First-principles data

Task: estimate the PBE+D3(BJ) result for Bi2OTe2 (P4/nmm).
Answer: volume 27.8 Å³/atom